Computed values

Compound  Symmetry  System  experimental value  Method  Result
monoclinic Hf1 Se3 Tl2(010) surface  P21/m  thickness t = 7.9 Å  -  BLYP  VBM depth below vacuum 5.13 eV
monoclinic Au2 Ga1 Te3  Cc  -  -  r2SCAN  ΔHf -0.18 eV per atom
wurtzite-stannite Cu2CdSiS4  -  Zr_Cd, site fraction 1/4  undoped Cu2CdSiS4 (wurtz-stannite, Pmn21): band gap = 2.45 eV (300 K, indirect)  evGW0@r²SCAN  theoretical widest band gap in the vicinity of the Fermi level 1.514 eV
FePt3Cu2  Cmmm  (010) surface, 11.7 Å film  -  WC  net spin moment 0.66 Bohr magnetons per atom